Computed values

adsorbate-free zinc-blende ZnS(110) surface, etch step CCl4(g) → CCl3 (near the surface, with no covalent bond to it) + Cl (on 1 Zn), where the CCl3 is held as a cation (CCl4 breaking its C-Cl bond), simulation cell with a 1.22 nm² cross-section parallel to the surface
functional: HSE06-D3(BJ)//r2SCAN+rVV10
remark: not checked against measurements
reactant adsorption energy before reaction (negative means binding): -0.58 eV
E(product) − E(separated reactants): 0.61 eV

CH<sub>3</sub>CH(CH<sub>3</sub>)NH<sub>2</sub>* → CH<sub>3</sub>CH(CH<sub>3</sub>)NH* + H* step on the (101) face of Al/Cu-terminated θ-CuAl<sub>2</sub>
functional: harmonic transition-state theory on rev-vdW-DF2
remark: this method missed its lab check on barriers
log10 of the forward rate constant in s⁻¹ at 200 °C: 4.4
log10 of the forward rate constant in s⁻¹ at 300 °C: 5.9
log10 of the forward rate constant in s⁻¹ at 400 °C: 7.0
log10 k<sub>b</sub> (s⁻¹ per site, unit coverages) at 300 °C: 2.7
log10 γ at 300 °C, γ = reaction probability per gas-surface collision: -1.3

SiO<sub>2</sub>(101) (α-cristobalite, 4.9 single silanols/nm²), loss peak (mostly the O-H stretch of weakly hydrogen-bonded OH bonded to Si; the lower in wavenumber of 2 such) in the infrared difference spectrum (after less before, reacting groups only, field normal to the surface, 20 cm-1 line width) of the step O-H* + GaMe3 → O-GaMe2* + CH4, cell covering 1.6 square nanometres
functional: r2SCAN+rVV10
remark: not checked against measurements; the product may have lower forms
IR intensity loss per cell (equivalent single line of the same peak height): 18 km/mol

6-cation-layer free-standing (100) slab of α-PbO<sub>2</sub>-structured GeO<sub>2</sub> (Pbcn), indexed with a = 4.3 Å, b = 5.3 Å, c = 4.8 Å, coverage of 1 H<sub>2</sub>O per 25 Å² on each surface
functional: one-shot HSE06 on r2SCAN+rVV10 orbitals and geometries
remark: this method missed its lab check; sensitive to the arrangement of H; the k-mesh can miss a band edge
bulk-referenced ionization potential (average of the two surfaces): 8.95 eV

gaseous NiH(iPr-amd), name: (N,N'-diisopropylacetamidinato)hydridonickel
functional: ωB97M-V without VV10//ωB97X-D3(BJ)
remark: not checked against measurements
isotropic static electronic polarizability: 21.7 Å3

cubic ZnTe (No. 216), shear plane (111), shear direction [11-2], remaining stresses zero
functional: RPBE
remark: not checked against measurements; another distortion may set in much earlier
γ<sub>eng</sub> at τ<sub>peak</sub>: 50.7 %

polar orthorhombic Hf<sub>0.5</sub>Zr<sub>0.5</sub>O<sub>2</sub> (space group Pca2_1) with 3.12% of the cations replaced by Ge and 3.12% by Ti, no applied stress, Hf<sub>15</sub>Zr<sub>15</sub>GeTiO<sub>64</sub> quasirandom supercell (one configuration), homogeneous reversal via polar-spacer layer interchange
functional: DFT-r2SCAN
remark: not checked against measurements
E<sub>reversed</sub> − E<sub>initial</sub> (dopants fixed in place): -0.6 meV per formula unit
½ΔP on switching, c-axis component: 46.0 μC cm⁻²

zincblende GaAs (No. 216), Au<sub>Ga</sub>, charge +1, spin 3/2, about C3v symmetry, nucleus: Au with 4 As at 2.51 to 2.53 Å, part of the defect and with the most spin
functional: DFT-HSE06
remark: transition-metal guests' couplings missed their lab check; the ground state is unsure; the orbital term is left out, and may be large
¹⁹⁷Au isotropic hyperfine coupling constant: -51.1 MHz
dipolar part T of the ¹⁹⁷Au hyperfine coupling (A∥ = a<sub>iso</sub> + 2T): 0.92 MHz